Simulation summary

monoclinic Sb4Te3 (space group C2/m) / rVV10 / cell parameter a 7.632 angstrom / cell length b 4.404 angstrom / c-axis lattice parameter 28.32 angstrom